First-principles data

bare Cu(111) versus hydroxylated monoclinic ZrO2(-111), with 4.5 bridging OH per nm², initial uptake of HfCl4 after the inhibitor 3-hexyne (100 Pa; a layer with a one-molecule gap in each cell wherever it stays), precursor at 10 Pa
functional: transition-state theory on optB88-vdW//r2SCAN+rVV10 (no better than guessing on published processes)
remark: r2SCAN+rVV10 missed its lab check on sticking probabilities; first steps on ideal surfaces, not a film's selectivity; the limits are for a further step that takes 1 s or no time; this approach missed its lab check on selectivity; uptake on ZrO2 is rough
lower bound on the base-10 logarithm of the uptake rate on Cu(111) relative to ZrO2 at 150 °C: -8.1
lower bound on the base-10 logarithm of the uptake rate on Cu(111) relative to ZrO2 at 250 °C: -9.6
lower bound on the base-10 logarithm of the uptake rate on Cu(111) relative to ZrO2 at 350 °C: -10.6
orders of magnitude by which uptake on Cu(111) is faster than on ZrO2 at 150 °C, upper limit: 0.0
orders of magnitude by which uptake on Cu(111) is faster than on ZrO2 at 250 °C, upper limit: 0.0
orders of magnitude by which uptake on Cu(111) is faster than on ZrO2 at 350 °C, upper limit: 0.0